Computed values

PbSn (I$\bar{4}$m2, #119)
functional: PBE+SOC
near-Fermi-level density of states (DOS, window half-width ≈ 0.2 eV): 0.578 states/eV per atom
⟨v$_F$⟩: 10.51 10⁵ m/s

ZrTaPtZn (P4mm, #99)
functional: PBE
near-Fermi-level density of states (DOS, window half-width ≈ 0.2 eV): 0.910 states/eV per atom
⟨v$_F$⟩: 3.827 10⁵ m/s

Mn3Ru3Ge2 (Amm2), on the lattice of Mn3Co3Ge2
functional: PW91
near-Fermi-level density of states (DOS, window half-width ≈ 0.2 eV): 0.957 states/eV per atom
electron spin polarization in an energy window around E$_F$: 12.80 %
largest atomic spin magnetic moment: 1.970 μB

WSe2 (P42/mnm)
functional: r2SCAN
near-Fermi-level density of states (DOS, window half-width ≈ 0.2 eV): 0.644 states/eV per atom

Sr2ZrNbO6 (P4/mmm), started as P4mm
functional: AM05
near-Fermi-level density of states (DOS, window half-width ≈ 0.2 eV): 0.209 states/eV per atom
total energy with respect to the P4/mmm structure: -0.06 meV/atom

ordered Co$_2$Ge$_{0.5}$Si$_{0.5}$ (C2/m, #12), on the lattice of Pt4GeSi
functional: r2SCAN
near-Fermi-level density of states (DOS, window half-width ≈ 0.2 eV): 0.637 states/eV per atom
electron spin polarization in an energy window around E$_F$: -5.60 %
largest atomic spin magnetic moment: 1.500 μB

GePb$_4$C$_5$ (R3m, #160)
functional: r2SCAN+rVV10
near-Fermi-level density of states (DOS, window half-width ≈ 0.2 eV): 0.423 states/eV per atom

TiWSi$_4$ (Amm2, #38), +1.6% biaxial strain in the (001) plane
functional: PBE
near-Fermi-level density of states (DOS, window half-width ≈ 0.2 eV): 0.535 states/eV per atom
strain energy E$_s$: 6.198 meV/atom
mean biaxial stress (tension positive): 4.680 GPa

CaIn$_2$ (Fd$\bar{3}$m, #227)
functional: r2SCAN
near-Fermi-level density of states (DOS, window half-width ≈ 0.2 eV): 0.473 states/eV per atom

InSbSe$_3$ (R3m, #160)
functional: r2SCAN
near-Fermi-level density of states (DOS, window half-width ≈ 0.2 eV): 0.376 states/eV per atom

Ag (Im$\bar{3}$m, #229)
functional: SCAN
near-Fermi-level density of states (DOS, window half-width ≈ 0.2 eV): 0.270 states/eV per atom
⟨v$_F$⟩: 14.36 10⁵ m/s
G$_H$: 22.36 GPa
Young's modulus E in the Hill approximation: 63.13 GPa
elastic tensor component C$_{11}$: 120.4 GPa
elastic tensor component C$_{12}$: 118.5 GPa
lab value: Ag (fcc, Fm-3m): shear modulus 30.3 GPa, Young's modulus 76 GPa (annealed)

TiNbRu2 (Fm-3m), at 10 GPa
functional: PBEsol
remark: doubtful
near-Fermi-level density of states (DOS, window half-width ≈ 0.2 eV): 0.772 states/eV per atom

Ag$_3$Cd (P6$_3$/mmc, #194), +1.5% uniaxial strain along [0001], other dimensions held
functional: PBEsol
near-Fermi-level density of states (DOS, window half-width ≈ 0.2 eV): 0.233 states/eV per atom
strain energy E$_s$: 2.003 meV/atom
σ$_{uniaxial}$ (tensile > 0): 2.739 GPa

ZnAl$_2$GeO$_6$ (P$\bar{6}$m2, #187)
functional: PBEsol
near-Fermi-level density of states (DOS, window half-width ≈ 0.2 eV): 0.078 states/eV per atom

Zr$_3$NbC$_4$ (R$\bar{3}$m, #166), +2.4% uniaxial strain along [1-100], other dimensions held
functional: vdW-DF-cx
near-Fermi-level density of states (DOS, window half-width ≈ 0.2 eV): 0.277 states/eV per atom

Pd$_3$Bi$_2$AlBr$_2$ (I$\bar{4}$m2, #119), on the lattice of Pd3Bi2AlI2
functional: PBE+D3(BJ)
near-Fermi-level density of states (DOS, window half-width ≈ 0.2 eV): 0.347 states/eV per atom

RuCo$_3$Si$_4$ (R3, #146)
functional: PBE
near-Fermi-level density of states (DOS, window half-width ≈ 0.2 eV): 0.561 states/eV per atom
electron spin polarization in an energy window around E$_F$: -49.07 %
largest atomic spin magnetic moment: 0.292 μB

Ge$_2$SiC (P3m1, #156), at 0.5 GPa
functional: rev-vdW-DF2
near-Fermi-level density of states (DOS, window half-width ≈ 0.2 eV): 0.422 states/eV per atom
⟨v$_F$⟩: 6.158 10⁵ m/s

CdCuO$_2$ (R3m, #160), +1% uniaxial strain along [0001], other dimensions held
functional: optB86b-vdW
near-Fermi-level density of states (DOS, window half-width ≈ 0.2 eV): 0.796 states/eV per atom
⟨v$_F$⟩: 1.937 10⁵ m/s
largest atomic spin magnetic moment: 0.000 μB
strain energy E$_s$: 0.587 meV/atom
σ$_{uniaxial}$ (tensile > 0): 1.736 GPa

VNbO$_4$ (I$\bar{4}$m2, #119)
functional: PBEsol
near-Fermi-level density of states (DOS, window half-width ≈ 0.2 eV): 0.571 states/eV per atom
largest atomic spin magnetic moment: 1.646 μB
total energy with respect to the Pc structure: 42.35 meV/atom

hcp Ru
functional: LDA
near-Fermi-level density of states (DOS, window half-width ≈ 0.2 eV): 0.743 states/eV per atom
⟨v$_F$⟩: 7.221 10⁵ m/s

Ti2TaRu3Ge3 (Amm2)
functional: r2SCAN
near-Fermi-level density of states (DOS, window half-width ≈ 0.2 eV): 0.513 states/eV per atom

MnFeP$_2$S$_6$ (C2, #5), +0.75% uniaxial strain along [010]
functional: rev-vdW-DF2
near-Fermi-level density of states (DOS, window half-width ≈ 0.2 eV): 0.716 states/eV per atom
electron spin polarization in an energy window around E$_F$: -4.59 %
largest atomic spin magnetic moment: 3.889 μB
strain energy E$_s$: 0.227 meV/atom
σ$_{uniaxial}$ (tensile > 0): 0.552 GPa

PdSiC (F$\bar{4}$3m, #216), on the lattice of NiSiC
functional: TPSS
near-Fermi-level density of states (DOS, window half-width ≈ 0.2 eV): 0.335 states/eV per atom
⟨v$_F$⟩: 5.528 10⁵ m/s

Sr$_2$Tl$_2$NP (Pmmm, #47), at 2 GPa
functional: LAK
near-Fermi-level density of states (DOS, window half-width ≈ 0.2 eV): 0.441 states/eV per atom

MoRu$_3$ (P6$_3$/mmc, #194), +1.5% biaxial strain in the (0001) plane
functional: r2SCAN
near-Fermi-level density of states (DOS, window half-width ≈ 0.2 eV): 0.934 states/eV per atom
mean biaxial stress (tension positive): 8.579 GPa

Pt2Ge (P63/mmc)
functional: RPBE
near-Fermi-level density of states (DOS, window half-width ≈ 0.2 eV): 0.518 states/eV per atom

AuIn (R$\bar{3}$m, #166)
functional: PBEsol
near-Fermi-level density of states (DOS, window half-width ≈ 0.2 eV): 0.349 states/eV per atom
total energy with respect to the Cm structure: -57.81 meV/atom

Cu$_3$CSe (Pmmm, #47), +1% uniaxial strain along [100]
functional: PBE
near-Fermi-level density of states (DOS, window half-width ≈ 0.2 eV): 0.795 states/eV per atom
strain energy E$_s$: 0.386 meV/atom
σ$_{uniaxial}$ (tensile > 0): 0.766 GPa

hcp Cu, +2.25% biaxial strain in the (10-10) plane
functional: PBEsol
near-Fermi-level density of states (DOS, window half-width ≈ 0.2 eV): 0.328 states/eV per atom
⟨v$_F$⟩: 9.730 10⁵ m/s
strain energy E$_s$: 7.716 meV/atom
mean biaxial stress (tension positive): 4.848 GPa

TiSnTaS6, sheet
functional: WC
near-Fermi-level density of states (DOS, window half-width ≈ 0.2 eV): 0.200 states/eV per atom

MoReP2Cl2 (P-6m2), at 2 GPa
functional: LDA
near-Fermi-level density of states (DOS, window half-width ≈ 0.2 eV): 0.828 states/eV per atom